Calculated properties

Compound; Space group; System; expt.; Method; Remark; Magnetic moment per atom [μB/atom]
C8H32B6CrO2; P21/c, no. 14; at 3 GPa; -; TASK; "not the ground state; doubtful: the run may have ended in a false, metastable or unconverged electronic or spin state"; 0.04
PuGe3; Pm-3m, no. 221; -; -; LDA (VWN); not the ground state; 0.00
MnPt2; Pnma; -; -; DFT (PBEsol); -; 0.00
gamma′-Ni3Al; Pm-3m, no. 221; +1.6% uniaxial strain along [111]; unstrained Ni3Al (L12, Pm-3m): saturation moment per atom = 0.0575 μB; HSE12s; -; 0.62
L12 Fe3Ga; -; spins up-up-down; -; r2SCAN meta-GGA; -; 0.94
Co2Ag3Ni3; Amm2; -; -; SCAN+rVV10; -; 0.69
Mg2MnSe3; Imm2; -; -; BEEF-vdW; -; 0.83
CrSCl; Pmmn, no. 59; -1% biaxial strain in the (001) plane; -; DFT-LDA; -; 1.00
Cr3Ge; Fm-3m; -; -; DFT (PBEsol); -; 0.44
KMnSb; P4/nmm, no. 129; -; -; DD-r2SCANH; -; 0.00
Fe3Pt2Co3; P-4m2, no. 115; -; -; DFT (PBEsol); -; 1.70
MnPd2; C2/m, no. 12; -; -; DFT (PBEsol); -; 0.00